r²SCAN gives a neutral Pd-site vacancy in Fe$_{3}$PtPd$_{2}$ (#47) (36 atoms per supercell, pure elements as reference) a ΔE$_{f}$ of 2.10 eV.
r2SCAN+D3(BJ) gives a neutral V-on-Hf antisite (site 1 of 3) in VHf3TaS10 (P3m1) (45-atom cell, from the pure elements) a ΔE$_{f}$ of 2.65 eV.
GGA-PBEsol gives a neutral Pt-site vacancy in Fe$_{3}$PtNi$_{4}$ (#166) (32 atoms per supercell, pure elements as reference) a ΔE$_{f}$ of 2.58 eV.
HSE gives a neutral As-site vacancy (next to 4 Al) in ordered Ga$_{0.5}$Al$_{1.5}$NAs (#156) (32 atoms per supercell, pure elements as reference) (remark: doubtful: it includes the strain energy of another functional's geometry) a ΔE$_{f}$ of 2.06 eV.
HSE06+D3(BJ) gives a neutral Te-on-Se antisite (site 6 of 7) in W3MoSe7Te (Pm) (24-atom cell, from the pure elements) (remark: doubtful: it includes the strain energy of another functional's geometry) a ΔE$_{f}$ of 0.59 eV.
HSE predicts that a neutral Cr-on-Sb antisite in CrSb$_{3}$S$_{8}$ (#166) (24 atoms per supercell, pure elements as reference) (remark: doubtful: it includes the strain energy of another functional's geometry) has a ΔE$_{f}$ of -2.32 eV.
r²SCAN predicts that a neutral Nb-on-Co antisite (site 6 of 6) in Nb3MoCo8 (Cm) (36-atom cell, from the pure elements) (remark: doubtful: it includes the strain energy of another functional's geometry) has a ΔE$_{f}$ of 0.18 eV.
r²SCAN predicts that the neutral H interstitial in ZrVSi$_{2}$O$_{7}$ (#5) (33 atoms per supercell, pure elements as reference) has a ΔE$_{f}$ of 1.42 eV.
optB86b-vdW gives a neutral Se-site vacancy (site 3 of 5) in ordered Sn$_{0.75}$Ge$_{0.25}$S$_{0.75}$Se$_{1.25}$ (#156) (48 atoms per supercell, pure elements as reference) (remark: doubtful: it includes the strain energy of another functional's geometry) a ΔE$_{f}$ of 1.28 eV.
PET-OMat-S (machine-learned potential) predicts that a neutral Cu-site vacancy in CuH$_{3}$NCl (#199) (48 atoms per supercell, pure elements as reference) has a ΔE$_{f}$ of 1.03 eV.
optB88-vdW gives a neutral Sb-site vacancy (site 4 of 4) in Ga$_{7}$PAs$_{2}$Sb$_{4}$ (#44) (28 atoms per supercell, pure elements as reference) (remark: doubtful: it includes the strain energy of another functional's geometry) a ΔE$_{f}$ of 1.92 eV.
GGA-PBEsol gives a neutral Nb-site vacancy (site 2 of 4) in ZrTaNb$_{4}$N$_{6}$ (#156) (48 atoms per supercell, pure elements as reference) a ΔE$_{f}$ of 2.34 eV.
PET-OMat-S (machine-learned potential) predicts that a neutral Be-on-Zn antisite in MgBeZn$_{2}$O$_{4}$ (#121) (40 atoms per supercell, pure elements as reference) has a ΔE$_{f}$ of -2.05 eV.
r2SCAN+D3(BJ)-ATM predicts that a neutral H interstitial in InGaN2 (Pc) (32-atom cell, from the pure elements) has a ΔE$_{f}$ of 1.59 eV.
PET-OMat-S (machine-learned potential) predicts that a neutral N-site vacancy (site 1 of 4) in GaAl$_{2}$N$_{2}$As (#156) (48 atoms per supercell, pure elements as reference) has a ΔE$_{f}$ of 2.50 eV.
DFT-LDA gives a neutral Sn interstitial in TaSn2S4Se2 (P-3m1) (36-atom cell, from the pure elements) (remark: doubtful: it includes the strain energy of another functional's geometry) a ΔE$_{f}$ of 0.01 eV.
DFT-LDA predicts that a neutral N-site vacancy (site 7 of 8) in ordered In$_{0.25}$Ga$_{0.125}$Al$_{0.625}$N (#8) (32 atoms per supercell, pure elements as reference) (remark: doubtful: it includes the strain energy of another functional's geometry) has a ΔE$_{f}$ of 4.45 eV.
HSE predicts that a neutral S-on-Mo antisite in a sheet of ordered W$_{0.5}$Mo$_{0.5}$S$_{2}$ (24 atoms per supercell, pure elements as reference) has a ΔE$_{f}$ of 7.14 eV.
r²SCAN gives a neutral P-site vacancy (next to 1 P and 4 Re) in Re$_{3}$P$_{4}$ (#2) (Re-rich environment, 35 atoms per supercell) a ΔE$_{f}$ of 2.67 eV.
GGA-PBEsol predicts that a neutral Sn-site vacancy (site 4 of 4) in ZrSn$_{4}$S$_{2}$Se$_{8}$ (#156) (45 atoms per supercell, pure elements as reference) (remark: doubtful: it includes the strain energy of another functional's geometry) has a ΔE$_{f}$ of 4.46 eV.
GGA-PBEsol gives a neutral Sn-on-Si antisite in Zr$_{5}$Sn$_{3}$Si (#193) (36 atoms per supercell, pure elements as reference) a ΔE$_{f}$ of 1.27 eV.
PET-OMat-S (machine-learned potential) predicts that a neutral Si-site vacancy (site 6 of 9) in ordered Sn$_{0.0625}$Ge$_{0.125}$Si$_{0.8125}$ (#8) (32 atoms per supercell, pure elements as reference) (remark: doubtful: the cell, or its vacuum, may be too small for this result) has a ΔE$_{f}$ of 2.06 eV.
TM predicts that a neutral Si-site vacancy (site 2 of 8) in SnGe$_{2}$Si$_{4}$ (#160) (42 atoms per supercell, pure elements as reference) (remark: doubtful: it includes the strain energy of another functional's geometry) has a ΔE$_{f}$ of 1.15 eV.
r²SCAN predicts that a neutral Co-site vacancy in LaCo$_{2}$B$_{2}$ (#139) (25 atoms per supercell, pure elements as reference) has a ΔE$_{f}$ of 3.15 eV.
TM predicts that a neutral N-on-Si antisite in Ti$_{5}$Si$_{3}$N (#193) (36 atoms per supercell, pure elements as reference) (remark: doubtful: it includes the strain energy of another functional's geometry) has a ΔE$_{f}$ of 1.46 eV.
r2SCAN+D3(BJ)-ATM gives a neutral N interstitial in InGa6AlN8 (P3m1) (48-atom cell, from the pure elements) a ΔE$_{f}$ of 4.16 eV.
BLYP+D3(BJ) gives a neutral Li interstitial in CdSe (R3m) (24-atom cell, Se-rich) (remark: doubtful: it includes the strain energy of another functional's geometry) a ΔE$_{f}$ of -0.29 eV.
TM predicts that a neutral Al vacancy in Ni3Al (P63/mmc) (24-atom cell, Ni-rich) (remark: doubtful: it includes the strain energy of another functional's geometry) has a ΔE$_{f}$ of 2.39 eV.
r²SCAN predicts that a neutral Pt-site vacancy (site 4 of 4) in Pt$_{9}$Zn$_{2}$Sn (#123) (24 atoms per supercell, pure elements as reference) has a ΔE$_{f}$ of 0.86 eV.
PET-MAD-S 1.6 (machine-learned potential) predicts that a neutral Pt-on-S antisite (site 1 of 4) in a sheet of SnPt$_{3}$S$_{8}$ (36 atoms per supercell, pure elements as reference) has a ΔE$_{f}$ of 2.43 eV.
MACE-MPA-0 (machine-learned potential) gives a neutral Cd-site vacancy (site 3 of 3) in Pb$_{4}$Cd$_{3}$SnSe$_{8}$ (#6) (32 atoms per supercell, pure elements as reference) a ΔE$_{f}$ of 1.00 eV.
PET-OMat-S (machine-learned potential) gives a neutral La self-interstitial in La$_{10}$Sn$_{4}$O$_{3}$ (#139) (34 atoms per supercell, pure elements as reference) a ΔE$_{f}$ of 0.49 eV.